Calculated properties

LiAlC2N4 in C2/m, No. 12 was studied in r2SCAN, of the electrons alone, where its birefringence equals 0.580 and its refractive index equals 1.862.
CuBaBr3 in Cc, No. 9 was studied in r2SCAN, of the electrons alone, at long wavelengths, where its birefringence equals 0.117 and its refractive index equals 1.944.
Within HSE06, of the electrons alone, at long wavelengths, AuKS in Cmcm, No. 63 is found to have a birefringence of 0.487 and a refractive index of 1.990.
Within r2SCAN, of the electrons alone, at long wavelengths, Al2NaRbSe4 in I422, No. 97 is found to have a birefringence of 0.179 and a refractive index of 2.155.